Crystal; System; Method; Remark; Reaction energy (each species adsorbed separately) [eV]
breakdown of CCHCHCO already adsorbed on ruthenium (101̄1) into CHCHC* and CO*; -; r2SCAN+rVV10//rev-vdW-DF2; not checked against measurements; -0.46
splitting of BH₂OC(CH₃)(CHC(CH₃)(O))* on Mo(110) into co-product adsorbates acetylacetonate (acac*) and BH₂*; acac: acetylacetonate; r2SCAN+rVV10//rev-vdW-DF2; not checked against measurements; -0.44